Simulation summary

compound  symmetry  case  functional  result
PbCsH  P4/nmm  -  r2SCAN  density 4.46 g/cm³; energy above competing phases 218 meV/atom; cohesive energy 2.00 eV/atom; states at Fermi level 0.34 per eV per atom
InTi2C MAX phase  -  -  linear response in r2SCAN  electron-phonon coupling λ in r2SCAN 0.13
BePbGeO4  I-4  -  DD-r2SCANH with spin-orbit coupling  excess of the least direct gap over the band gap by DD-r2SCANH 0.21 eV
Nd3CaON3  P4/mmm  -  PBE  energy of formation -1.69 eV/atom
defect chalcopyrite In2ZnSe4  -  -  r2SCAN+rVV10  energy of formation -0.74 eV/atom
Bi2TiMoO8  C2  -  HSE06  calculated least direct gap 2.83 eV; calculated band gap with spin-orbit coupling 2.63 eV; density 7.30 g/cm³; energy above competing phases 53 meV/atom
KTaP4O13  P212121  -  r2SCAN, for one domain at 0 K  size of the longitudinal piezoelectric coefficient d along c 0.0 pC/N
Tl2IBr  Amm2  -  r2SCAN+rVV10  hole mass in the heaviest direction 8.07 mₑ; holes' distance to the next band at their edge 0.69 eV; electrons' least distance to the next band, among the states near their edge 0.52 eV; holes' least distance to the next band, among the states near their edge 0.29 eV
NbHfTe  P4/nmm  wavelength: 633, thickness: 10  r2SCAN  chroma C* 4; share of sunlight that a flat surface absorbs 51 %; transmittance of daylight through a film 10 nm thick 27 %; width of the hyperbolic range of photon energy 0.00 eV; contrast of the reflectance between polarisations at 633 nm 11 points
Al2S3  Cc  -  r2SCAN  volume 21.3 Å³/atom
PdTh2C2  I4/mmm  -  anisotropic Eliashberg theory in r2SCAN  superconducting temperature by anisotropic Eliashberg theory in r2SCAN 0.2 K
Al3ReLi2  P-3m1  -  a learned potential, which relaxed it where DFT didn't  volume, as a learned potential alone relaxes it 14.27 Å³ per atom; formation energy, as a learned potential alone relaxes it -0.164 eV per atom; energy above rivals, as a learned potential alone relaxes it 97 meV per atom
IrKTe2  R-3m  -  HSE06  calculated band gap 1.58 eV
USrO4  Cmmm  -  HSE06  calculated least direct gap 3.91 eV
Sr2MgO2Cl2  I4/mmm  -  r2SCAN+rVV10  density 4.06 g/cm³; energy above competing phases 23 meV/atom; cohesive energy 5.00 eV/atom
Th2N2I  I4/mmm  -  r2SCAN  volume 22.6 Å³/atom
PdFeSc2  Fm-3m  -  r2SCAN  net moment 0.00 μB/atom
PtNiS2  Pmna  -  r2SCAN  energy of formation -0.49 eV/atom
AuNaK2O2  Ibam  -  HSE06  calculated band gap 3.22 eV
Al3Ta2Zr3B  P63/mcm  -  r2SCAN  density 7.67 g/cm³; energy above competing phases 85 meV/atom; cohesive energy 6.04 eV/atom; states at Fermi level 0.80 per eV per atom
Al7Ni3CoLi3  R3m  -  r2SCAN  density 4.31 g/cm³; energy above competing phases 16 meV/atom; cohesive energy 3.94 eV/atom; states at Fermi level 0.32 per eV per atom
YP12I3  P-1  -  r2SCAN+rVV10  hole mass in the lightest direction 0.15 mₑ; density-of-states mass of the holes 1.12 mₑ; holes' distance to the next band at their edge 0.68 eV; holes' least distance to the next band, among the states near their edge 0.62 eV; distance from the holes' edge to the other spin's 0.00 eV; mean mass of the heavier carrier 0.41 mₑ
NaBa2AgO4  I4/mmm  -  G0W0@r2SCAN  calculated excess of the least direct gap over the band gap by G0W0, before the exciton 0.13 eV
MgY2CBr4  P-3m1  temperature: 300  r2SCAN+rVV10  lattice thermal conductivity in its best direction at 300 K by the Boltzmann equation in r2SCAN 7.85 W/(m K); mean lattice thermal conductivity with one isotope of each element at 300 K by the Boltzmann equation in r2SCAN 5.49 W/(m K); share of the heat-carrying phonons' scattering that is by four-phonon collisions at 300 K by the Boltzmann equation in r2SCAN 7 %; free path beyond which half of the heat is carried at 300 K by the Boltzmann equation in r2SCAN 23.5 nm